First-principles data

H-phase AlTi$_2$C, Y$_{\mathrm{Ti}}$, 1 in 16
functional: r2SCAN+D3(BJ)-ATM
density of states within about 0.4 eV of the Fermi energy: 0.402 states/eV per atom

NiHf$_6$Te$_2$ (space group P31m, trigonal), P$_{\mathrm{Te}}$, 1 in 6
functional: HSE06
density of states within about 0.4 eV of the Fermi energy: 0.461 states/eV per atom

Co$_3$V (space group Pm$\bar{3}$m, cubic), Al$_{\mathrm{V}}$, 1 in 8
functional: r2SCAN
density of states within about 0.4 eV of the Fermi energy: 0.866 states/eV per atom

InTeS (space group Cmcm, orthorhombic), P$_{\mathrm{Te}}$, 1 in 12
functional: r2SCAN
density of states within about 0.4 eV of the Fermi energy: 0.153 states/eV per atom

CaYSe2 (space group P4/mmm), S substituting for Se (next to 4 Ca and 2 Y), 5% S
functional: rMS-RPBEl
density of states within about 0.4 eV of the Fermi energy: 0.301 states/eV per atom

ScHfCuGa (space group F-43m), neutral Sc-on-Cu antisite, 32-atom cell
functional: HSE06
density of states within about 0.4 eV of the Fermi energy: 0.422 states/eV per atom
spin polarization near the Fermi level: 6.04 %
net spin magnetic moment per cell: 9.213 Bohr magnetons
maximum atom-resolved spin moment: 0.924 Bohr magnetons

CoRu$_5$MoTa (space group I4mm, tetragonal)
functional: PBEsol
density of states within about 0.4 eV of the Fermi energy: 1.011 states/eV per atom
enthalpy of mixing ΔH$_{mix}$ from the P4/mmm end members Ta$_2$Ru$_5$Co and Mo$_2$Ru$_5$Co: -3.611 meV atom⁻¹

Pd2InGa (space group P4/mmm), Sn substituting for In, 1 in 8
functional: v2-sregTM
density of states within about 0.4 eV of the Fermi energy: 0.331 states/eV per atom

diplatinum silicide (space group I4/mmm, tetragonal), Sn$_{\mathrm{Pt}}$, 1 in 16
functional: HISS
density of states within about 0.4 eV of the Fermi energy: 0.247 states/eV per atom

AlSc$_2$Y (space group P4/mmm, tetragonal), Sc$_{\mathrm{Al}}^{0}$, 32-atom cell
functional: HSEsol
density of states within about 0.4 eV of the Fermi energy: 0.985 states/eV per atom

Ge$_2$Si$_5$C$_5$ (space group P3m1, trigonal), Si$_{\mathrm{i}}^{0}$, 48-atom cell
functional: r2SCAN
density of states within about 0.4 eV of the Fermi energy: 0.092 states/eV per atom

InAg$_2$AuCa$_4$ (space group R$\bar{3}$m, rhombohedral), Y$_{\mathrm{Ca}}$ (14-fold site), 1 in 16
functional: PBEsol
density of states within about 0.4 eV of the Fermi energy: 0.590 states/eV per atom

CuAuV$_4$C$_2$ (space group P$\bar{6}$m2, hexagonal), Ni$_{\mathrm{Cu}}$, 1 in 4
functional: HSE06
density of states within about 0.4 eV of the Fermi energy: 0.432 states/eV per atom

OsO$_2$BrCl (space group Fmm2, orthorhombic)
functional: vdW-DF-cx
remark: doubtful: the average over energy may be far from the value at the Fermi level itself, and can even change the other way
density of states within about 0.4 eV of the Fermi energy: 0.669 states/eV per atom

Ru$_{12}$Sc$_2$P$_7$ (space group P$\bar{6}$, hexagonal)
functional: HSEsol
density of states within about 0.4 eV of the Fermi energy: 0.320 states/eV per atom

Sc$_4$SeS$_3$ (space group Cmmm, orthorhombic), Br$_{\mathrm{S}}$ (site 1 of 2), 1 in 12
functional: HSE06
density of states within about 0.4 eV of the Fermi energy: 0.391 states/eV per atom

Ti$_3$C$_2$O (space group C2/m, monoclinic), Mo$_{\mathrm{Ti}}$ (site 1 of 2), 1 in 18
functional: HSEsol
density of states within about 0.4 eV of the Fermi energy: 0.233 states/eV per atom

Cu3AsS4 (space group P-43m), neutral Zn interstitial, 32-atom cell
functional: AM05
remark: doubtful: a label or description may not fit the structure that was computed
density of states within about 0.4 eV of the Fermi energy: 0.318 states/eV per atom

NbTa$_3$TiC$_4$ (space group Cm, monoclinic)
functional: PBEsol
density of states within about 0.4 eV of the Fermi energy: 0.413 states/eV per atom
enthalpy of mixing ΔH$_{mix}$ from the I4/m end members TiNb$_4$C$_4$ and TiTa$_4$C$_4$: -1.657 meV atom⁻¹

BiIn$_3$Au$_3$Sb$_2$ (space group P3m1, trigonal)
functional: optB88-vdW
remark: doubtful
density of states within about 0.4 eV of the Fermi energy: 0.430 states/eV per atom

AuSr$_6$N (space group C2/m, monoclinic), C$_{\mathrm{N}}$, 1 in 4
functional: PBEsol
density of states within about 0.4 eV of the Fermi energy: 0.811 states/eV per atom

VTaSi (space group P4/nmm, tetragonal)
functional: PBEsol
density of states within about 0.4 eV of the Fermi energy: 0.556 states/eV per atom

Ru$_2$MgGe$_2$ (space group P4/mbm, tetragonal), Pt$_{\mathrm{Ru}}$, 1 in 12
functional: BEEF-vdW
density of states within about 0.4 eV of the Fermi energy: 0.380 states/eV per atom

Cu$_2$Fe$_2$Zr$_3$P$_4$ (space group P$\bar{3}$m1, trigonal), Hf$_{\mathrm{Zr}}$ (next to 6 Cu and 6 P), 1 in 9
functional: vdW-DF-cx
density of states within about 0.4 eV of the Fermi energy: 0.491 states/eV per atom